Calculated properties

TiSiO4 (I-4m2)
functional: r²SCAN
heat of formation: -3.02 eV atom⁻¹

TiGeN2O (Cc)
functional: r2SCAN+D3(BJ)
remark: doubtful: it includes the strain energy of another functional's geometry
excess enthalpy over a mechanical mixture of Cmc21 Ge2N2O and Cmc21 Ti2N2O: 34.49 meV/atom